First-principles data

crystal  system  method  remark  result
hydroxylated α-cristobalite SiO$_2$(101) (single silanols, 4.9 OH/nm²)  band of the symmetric Al-O stretch of OH bonded to Al (mixed with the Al-O stretch of O bonded to Al and Si; bend of OH bonded to Al; one mode per cell) at the reacting site before the step Al-O-H* + Hf(NMe2)4 → Al-O-Hf(NMe2)3* + HNMe2 (earlier: AlMe3 monomer binds at O-H and loses Me as CH4, then H2O replaces the grafted group's Me with OH, releasing CH4 (twice)), 1.6 nm² cell  r2SCAN+rVV10  not checked against measurements; less sure, as it couples to atoms that were held  infrared intensity (per cell, field normal to the surface) 31 km/mol
NH$_2$/NH-terminated β-Si$_3$N$_4$(0001) (6.0 NH$_2$ nm⁻², 6.0 NH nm⁻²)  band of the symmetric Si-N stretch of NH bonded to two Si (mixed with the rock of SiH3 bonded to N; skeletal bend at SiH3 bonded to N; one mode per cell) at the reacting site after the step N-H* + SiH3(NiPr2) → N-SiH3* + HNiPr2, 1.5 nm² cell  DFT-PBEsol  not checked against measurements; the product may have lower forms; rough, from few k-points  infrared intensity (per cell, summed over both in-plane directions) 140 km/mol
Si(100)-(2×1):H with one H bonded to each Si of every dimer  band of the O-C stretch of CH3 bonded to O (mixed with the C-C stretch of CH2 bonded to C and Si; 3 modes per cell) at the reacting site after the step Si-H* + Si(nPr)(OMe)3 → Si-Si(nPr)(OMe)2* + MeOH, 1.2 nm² cell  DFT-PBEsol  not checked against measurements; the product may have lower forms  infrared intensity (per cell, field normal to the surface) 38 km/mol
clean Ru(0001)  band of the symmetric B-Cl stretch of Cl bonded to B and Ru (mixed with the Ru-B stretch of B bonded to two Cl and three Ru; one mode per cell) at the reacting site after the step BCl3 → BCl2* + Cl*, 1.0 nm² cell  r2SCAN+rVV10  not checked against measurements; the product may have lower forms  infrared intensity (per cell, field normal to the surface) 2.6 km/mol
hydroxylated monoclinic HfO2(-111), with 2.3 terminal OH and 2.3 bridging OH per nm²  band of the bend of OH bonded to two Hf (the lower in wavenumber of 2 such; 2 modes per cell) at the reacting site before the step O-H* + ZrCl4 → O-ZrCl3* + HCl, 1.3 nm² cell  rev-vdW-DF2  not checked against measurements  infrared intensity (per cell, field normal to the surface) 49 km/mol
amorphous InGaZnO$_4$ slab bearing 6.9 OH per square nanometer of surface  band of the torsion of OH bonded to Ga (mixed with the bend of OH bonded to In and Zr; 2 modes per cell) at the reacting site after the step O-ZrCl3* + H2O → O-ZrCl2(OH)* + HCl (earlier: ZrCl4 binds at O-H and loses Cl as HCl), 1.2 nm² cell  DFT-PBEsol  not checked against measurements; one small patch, and a learned potential made the glass; other bonds also changed, which the equation doesn't show; the product may have lower forms  infrared intensity (per cell, field normal to the surface) 17 km/mol
hydroxylated α-Al$_2$O$_3$(0001) surface with 15.3 bridging OH groups per nm²  band of the bend of OH bonded to two Al (the 3rd highest in wavenumber of 3 such; 4 modes per cell) at the reacting site after the step O-H* + (O)2HfCl2* → (O)3HfCl* + HCl (earlier: HfCl4 binds at O-H and loses Cl as HCl, then the grafted group loses Cl as HCl to another O-H), 1.4 nm² cell  r2SCAN+rVV10  not checked against measurements; the product may have lower forms; less sure, as it couples to atoms that were held  infrared intensity (per cell, field normal to the surface) 44 km/mol
clean Mo(110)  band of the torsion of CH3 bonded to three Mo (mixed with the rock of CH3 bonded to three Mo; one mode per cell) at the reacting site after the step AlMe2(OiPr) → AlMe(OiPr)* + Me*, 1.1 nm² cell  DFT-PBEsol  not checked against measurements; the product may have lower forms  infrared intensity (per cell, field normal to the surface) 0.0 km/mol
bare Cu(111)  band of the symmetric Cu-N stretch of NH bonded to C and two Cu (one mode per cell) at the reacting site after the step aniline → NHPh* + H* (aniline dissociates at a bond to H), 0.9 nm² cell  r2SCAN+rVV10  not checked against measurements; the product may have lower forms  infrared intensity (per cell, field normal to the surface) 6.0 km/mol